DFT results

- transition state in the aqueous cleavage of the Ge-Si bond of GeH2(SiH3)-SiH3 (a cluster model of SiGe) by HF, 3 further explicit waters, etchant at 1 mol/L, direct path with no adduct; at this point: Ge-F forms, Ge-O forms, Ge-Si breaks and H transfer: ωB97M-V/SMD//B3LYP-D4 Ge-Si Wiberg bond order (bond to the leaving group) 0.15, intrinsic atomic orbital charge on the central Ge 0.66 e, intrinsic atomic orbital charge on the leaving Si -0.08 e, Ge-F Wiberg bond order (forming bond) 0.53